Simulation summary

r²SCAN run on orthorhombic SrAgAl4 intermetallic (Cmcm, orthorhombic) finished: Ag 4d electron count per atom (filled states) = 9.7, Ag 4d-band center vs. EF (occupied states) = -6.29 eV, Al 3p electron count per atom (filled states) = 2.3, Al 3p-band center vs. EF (occupied states) = -3.06 eV